Crystal & Symmetry & Theory & Remark & Lowest photon energy with direct absorption coefficient α$_{dir}$ ≥ 1 μm⁻¹ [eV] & Calculated absorption onset relative to the band gap [eV] & Lowest photon energy with direct absorption coefficient α$_{dir}$ ≥ 10 μm⁻¹ [eV] & Direct-transition absorption coefficient α(589 nm) [per μm] & Ideal PCE at 0.5 μm absorber thickness (direct transitions only) [%] \\
\hline
dysprosium gallium sulfide (Dy$_{3}$GaS$_{6}$) & Cmc2$_{1}$ & r2SCAN shifted to the HSE06 gap & 4f levels left out & 3.29 & 0.26 & 3.87 & 0.00 & 2.3 \\